crystal, symmetry, system, functional, remark, result
ordered Cd0.125Zn0.875Te, "Cm, #8", "point defect Al(Zn) (site 6 of 7), substituted fraction x = 1/21", DFT-PBEsol, doubtful, substitutional energy 1.07 eV
Hf2S, P63/mmc, "Cu substituting for Hf, 1 in 16", optB88-vdW, doubtful: it includes the strain energy of another functional's geometry, substitutional energy 1.53 eV
ordered CaIrGa0.5Al0.5, "C2/c, #15", "(001) surface, t_film = 4.2 Å", BLYP, doubtful, average DOS within approximately ±0.2 eV of the Fermi level 0.416 states/eV per atom
CaMgCu, P21/c, "(110) surface, 8.3 Å film", MS-PBEl, -, work function 2.81 eV
Pd3MoHf4, "P4/mmm, #123", "(110) surface, t_film = 11.5 Å", vdW-DF-cx, doubtful: it includes the strain energy of another functional's geometry, surface energy σ 2.18 J/m2
Mg2Rh2Zn, P4/mbm, "neutral Mg-on-Zn antisite, 40-atom cell", r²SCAN+SOC, -, average DOS within approximately ±0.4 eV of the Fermi level 0.506 states/eV per atom
ZnRh3Cr2, "P4/mmm, #123", "(101) surface, t_film = 8.5 Å", DFT-HSE06, -, average DOS within approximately ±0.2 eV of the Fermi level 0.400 states/eV per atom; spin polarization near EF 37.52 %; max. atomic spin moment ms 3.712 μ_B
Cu6Pd6La, "C2/m, #12", "neutral point defect V(Pd) (site 3 of 3), calculated in a cell of 26 atoms", DFT-r2SCAN, -, average nearest-neighbor outward relaxation at the defect site -0.006 angstrom; largest atomic shift in the host crystal 0.223 angstrom
Pd3PtMg2, "Cmmm, #65", -, HISS, -, average DOS within approximately ±0.4 eV of the Fermi level 0.275 states/eV per atom
Ga3AlAs2Sb2, C2, "neutral Ga-on-Al antisite, 32-atom cell, from the pure elements", mBEEF, doubtful: it includes the strain energy of another functional's geometry, E_form 0.33 eV
Hf2W2C3Si, P63/mmc, -, DFT-HSE06, -, K0 253 GPa
ZnCu2IrSc4, "R-3m, #166", "(10-10) surface, t_film = 4.0 Å", DFT-HSE06, -, theoretical band gap Eg 0.00 eV
Pd3PtTe8, "C2/m, #12", "point defect Br(Te) (site 2 of 3), substituted fraction x = 1/24", DFT-PBEsol, -, substitutional energy 0.12 eV
NiPtCoFe, "R3m, #160", "(11-20) surface, t_film = 7.8 Å", vdW-DF-C09, -, magnetic moment per atom 1.38 μB per atom
InCaBr3, -, "thin film exposing the (010) face, thickness ≈ 14 Å, Tl substituted for the outermost In", DFT-HSE06, -, ionization potential 5.67 eV
Pd5Te, "Cmmm, #65", "(010) surface, t_film = 11.5 Å", DFT (LDA), -, average DOS within approximately ±0.2 eV of the Fermi level 0.710 states/eV per atom